First-principles data

Calculations on Sc3Te4 in R3m with DFT-r2SCAN yield a width of the spectral range with hyperbolic behavior of 0.25 eV, a C* of 4, a color coordinate L* of 68, a CIE a* of -4, a color coordinate b* of -1 and a minimum plasma energy over polarizations of 0.21 eV.

Calculations on CaMgPd in Pnma with DFT-r2SCAN yield a width of the spectral range with hyperbolic behavior of 0.00 eV, a C* of 11, a color coordinate L* of 87, a CIE a* of -1, a color coordinate b* of 11 and a minimum plasma energy over polarizations of 4.21 eV.

Calculations on Y4Ga2O in I4/mmm with DFT-r2SCAN yield a width of the spectral range with hyperbolic behavior of 0.00 eV, a C* of 5, a color coordinate L* of 74, a CIE a* of 2, a color coordinate b* of 5 and a minimum plasma energy over polarizations of 1.46 eV.

Calculations on Cs6ReAs4 in P6_3mc with r2SCAN+rVV10 yield a width of the spectral range with hyperbolic behavior of 0.00 eV, a C* of 12, a color coordinate L* of 52, a CIE a* of -11, a color coordinate b* of 2 and a minimum plasma energy over polarizations of 0.56 eV.

With DFT-r2SCAN, we obtain for LaGaBiSb in C222_1 a width of the spectral range with hyperbolic behavior of 0.26 eV, a C* of 2, a color coordinate L* of 75, a CIE a* of 0.00, a color coordinate b* of -2 and a minimum plasma energy over polarizations of 0.81 eV.

Calculations on V2SnC MAX phase in P6_3/mmc with DFT-r2SCAN yield a width of the spectral range with hyperbolic behavior of 0.00 eV, a C* of 3, a color coordinate L* of 73.2, a CIE a* of 3, a color coordinate b* of 0.0 and a minimum plasma energy over polarizations of 3.69 eV.

With r2SCAN+rVV10, we obtain for Ta5W in C2/m a width of the spectral range with hyperbolic behavior of 0.00 eV, a C* of 3, a color coordinate L* of 72, a CIE a* of 3, a color coordinate b* of -1 and a minimum plasma energy over polarizations of 6.05 eV.

With DFT-r2SCAN, we obtain for platinum digermanide in Pnnm a width of the spectral range with hyperbolic behavior of 0.12 eV, a C* of 6, a color coordinate L* of 72, a CIE a* of 0.00, a color coordinate b* of -6 and a minimum plasma energy over polarizations of 3.85 eV.

Calculations on SrScPt in P4/nmm with DFT-r2SCAN yield a width of the spectral range with hyperbolic behavior of 0.00 eV, a C* of 17, a color coordinate L* of 76, a CIE a* of 6, a color coordinate b* of 16 and a minimum plasma energy over polarizations of 1.70 eV.

With DFT-r2SCAN, we obtain for Sr3Pd2P3 in Cmcm a width of the spectral range with hyperbolic behavior of 0.67 eV, a C* of 1, a color coordinate L* of 65, a CIE a* of 1, a color coordinate b* of -1 and a minimum plasma energy over polarizations of 1.07 eV.